Compound	Symmetry	System	Functional	Result
C15 NbCr2	Fd-3m	+1.2% uniaxial strain along [110]	DFT-r2SCAN	density of states within about 0.2 eV of the Fermi level 0.995 states/eV per atom; energy relative to the unstrained cell 1.104 meV/atom; uniaxial stress, positive in tension 2.216 GPa
Ga$_{2}$Al$_{2}$PBi$_{3}$	R3m	on the lattice of Ga2Al2PSb3	DFT-r2SCAN	density of states within about 0.2 eV of the Fermi level 0.065 states/eV per atom
Nb$_{3}$Mo$_{3}$Al$_{2}$	Pmm2	-	TM	density of states within about 0.2 eV of the Fermi level 0.957 states/eV per atom
ZrNbRuC	P6$_{3}$mc	-	AM05	density of states within about 0.2 eV of the Fermi level 0.539 states/eV per atom
Ga4PAsSb2	R3m	at 3 GPa	DFT-PBEsol	density of states within about 0.2 eV of the Fermi level 0.031 states/eV per atom
YCu$_{2}$Ge$_{2}$	I4/mmm	-	LAK	density of states within about 0.2 eV of the Fermi level 0.211 states/eV per atom
Zn$_{2}$Cu	P4/nmm	-3.6% biaxial strain in the (001) plane, other dimensions held	DFT-PBEsol	density of states within about 0.2 eV of the Fermi level 0.207 states/eV per atom
CoAl4	I4/mmm	+1.12% shear strain between [110] and [001]	DFT (LDA)	density of states within about 0.2 eV of the Fermi level 0.427 states/eV per atom
BaIn$_{2}$O$_{2}$	I4$_{1}$/amd	on the lattice of BaAu2O2	DFT-PBEsol	density of states within about 0.2 eV of the Fermi level 0.625 states/eV per atom
Ce3InN	Pm-3m	-	DFT-PBEsol	density of states within about 0.2 eV of the Fermi level 2.047 states/eV per atom; spin polarisation near the Fermi level 39.66 %; largest spin moment on one atom 0.513 μB
Zr$_{4}$AgZn	P4/mmm	on the lattice of Ti4AgZn	DFT-HSE06	density of states within about 0.2 eV of the Fermi level 0.569 states/eV per atom
Ta2NbC2Si	I4mm	-	DFT-r2SCAN	density of states within about 0.2 eV of the Fermi level 0.205 states/eV per atom; Drude plasma energy (mean over directions) 2.995 eV; Drude plasma energy (in the basal plane) 3.646 eV; Drude plasma energy (along c) 0.560 eV; resistivity times mean free path, ρλ (mean over directions) 29.78 10⁻¹⁶ Ω m²; resistivity times mean free path, ρλ (in the basal plane) 20.14 10⁻¹⁶ Ω m²